Calculated properties

Q: What does r²SCAN ΔSCF on r²SCAN+rVV10 geometries give for a surface Ta atom (bonded to H and 10 Ta; 0.1 Å below the adsorbate-free surface's top heavy atom) beside reacted AlMe3 (split into C2H5Al (on Ta), H (on Ta) and CH3 (on Ta)) on clean Ta(110) (0.81 nm⁻² coverage) (remark: its lab check passed, but had no case like this; other products may be lower)?
A: The core-level Ta 4f7/2 binding energy (from the Fermi level, calibrated to one measured line) is 21.88 eV, the core-level Ta 4f7/2 binding-energy shift (relative to the substrate's own line) is 0.31 eV, the initial-state part of the Ta 4f7/2 shift (relative to the substrate's own line) is 0.38 eV and the final-state (screening) part of the Ta 4f7/2 shift (relative to the substrate's own line) is -0.07 eV.

Task: estimate the RPBE ΔSCF on r²SCAN+rVV10 geometries result for a surface Ta atom (bonded to 5 N, and to C of the adsorbate; 2.6 Å below the adsorbate-free surface's top heavy atom) beside reacted CF (split into C (on N and Ta) and F (on Ta)) on distorted form of the adsorbate-free c-TaN(100) surface (0.65 nm⁻² coverage) (remark: its lab check passed, but had no case like this; the thin slab distorts; the surface is metastable, as it has a lower form; the slab is probably too thin, so it may be 0.4 eV off; its calibration, in a metal, may not carry over; other products may be lower).
Answer: core-level Ta 4f7/2 binding energy (from the Fermi level, calibrated to one measured line) 23.30 eV